Simulation summary

With HSE06, we obtain for V5Al3 intermetallic [I-4m2] (remark: doubtful: it includes the strain energy of another functional's geometry) a ΔE_f of -0.26 eV/atom. With LDA, we obtain for the (001) surface of ScPdGa intermetallic [Pnma] (11.2 Å thick film) (remark: doubtful: it includes the strain energy of another functional's geometry) a surface energy of 2.13 J m-2.